Calculated properties

Mg2MnN2 (C2/m) was studied in DFT (r2SCAN), where its theoretical density equals 3.69 g/cm3, its decomposition energy (negative if stable) equals 61 meV atom⁻¹ and its cohesive energy (E_coh) equals 3.99 eV/atom. Within DFT (r2SCAN), MnSbO4 (I41md) is found to have a cell volume per atom of 11.0 Å3/atom. Eu(PF6)Cl (R3m) (transition: Curie) was studied in r²SCAN+rVV10 fit to orders, where its Curie-Weiss temperature from energy mapping equals 9 K, its magnon band width W_mag (fit to spin configurations) equals 1 meV and its magnon stiffness by total-energy mapping analysis equals 2 meV Å². CaEu3PdN2 (R3m) was studied in DFT (r2SCAN), where its cell volume per atom equals 22.1 Å3/atom. Within r²SCAN+rVV10, Cu2MnTe2 (C2/m) is found to have a largest atom-resolved magnetic moment of 4.21 μ_B, a magnetisation μ0M of 0.00 T and a magnetic energy difference ΔE = E_other − EFM (lowest-energy other order) of -288 meV per magnetic atom. Within DFT (r2SCAN), Lu5Tl3 (P63/mcm) is found to have a theoretical density of 11.51 g/cm3, a decomposition energy (negative if stable) of -6 meV atom⁻¹, a cohesive energy (E_coh) of 3.85 eV/atom and a DOS(EF) of 0.98 per eV per atom. Within r²SCAN+D3, LaSb3F12 (P1) is found to have a theoretical density of 4.78 g/cm3. Lu4B2O9 (P1) was studied in hybrid DFT (HSE06), where its cell volume per atom equals 12.1 Å3/atom.